Computed values

yttrium orthoniobate (YNbO4) (P2/c)
functional: PET-OMAD-S (machine-learned potential)
shear modulus (Hill average): 66.93 GPa
Young's modulus (Hill average): 175.5 GPa
highest zone-centre vibration of the computed cell: 783.1 cm⁻¹
Poisson's ratio (Hill average): 0.311
longitudinal speed of sound in a polycrystal: 6.574 km/s
transverse speed of sound in a polycrystal: 3.441 km/s

potassium palladium platinum sulfide K4PdPtS4 (Cm)
functional: PET-OMAD-S (machine-learned potential)
shear modulus (Hill average): 14.62 GPa
Young's modulus (Hill average): 38.54 GPa
highest zone-centre vibration of the computed cell: 343.6 cm⁻¹
energy of mixing from K2PtS2 and K2PdS2 in the Cmc21 structure: -0.363 meV/atom
Poisson's ratio (Hill average): 0.318
longitudinal speed of sound in a polycrystal: 3.701 km/s